- (11-20) Ni2PdCo3 surface (No. 156), 7.6 Å thin film: DFT-PBEsol surface formation energy 2.36 J/m^2